Task: estimate the r2SCAN result for B segregated at the Σ5 (310)[001] symmetric tilt grain boundary in bcc W (most favorable interstitial site, 1 solute per 0.79 nm² of boundary) (remark: this method missed its lab check).
Answer: impurity segregation energy, bulk W interstitial site as zero (negative = exothermic segregation) -4.27 eV